Computed values

## TS of the protolysis Si(CH3)(NH2)3(g) + NH3(g) → Si(NH2)4(g) + CH4(g), on the singlet potential energy surface
ωB97X-D3(BJ) results
H-C distance (forming bond): 1.60 Å
H-C Mayer bond order (forming bond): 0.37